Simulation summary

compound & space group & method & remark & net spin moment [μB/atom] \\
\hline
Ga3N2O2F11 & P-1 & r2SCAN+rVV10 & - & 0.0 \\
CsSn3SiB7N7F11 & P1 & HSEsol & - & 0.0 \\
B6TeO12 & R-3 & r2SCAN & - & 0.0 \\
LuYO3 & P63/mmc & r2SCAN & - & 0.0 \\
PtSiS & R3m & r2SCAN+D4 & - & 0.0 \\
Rb4HgGa12Sb6P4 & I-43m & r2SCAN & - & 0.0 \\
ordered In0.5Ga0.5Se & R3m & r2SCAN & - & 0.0 \\
K3Na2LiAsP17 & P1 & r2SCAN & - & 0.0 \\
ScTe3 & Cmcm & r2SCAN+rVV10 & - & 0.0 \\
La2Cu2In & P4/mbm & r2SCAN & - & 0.0 \\
CsY2BiO6 & R-3 & r2SCAN & - & 0.0 \\
Cr4Ti5GeO18 & P1 & HSEsol & the magnetic order is undecided & 0.2 \\